| formula | case | theory | remark | ⟨d(B–host)⟩, layer 3, under a dimer row [Å] |
|---|---|---|---|---|
| H-covered 3C-SiC(001)-2×1 | neutral B atom on Si's site, 1.52 nm² cell | r2SCAN+rVV10 | a carrier lies partly on the slab's underside; includes a rearrangement of the surface | 1.63 |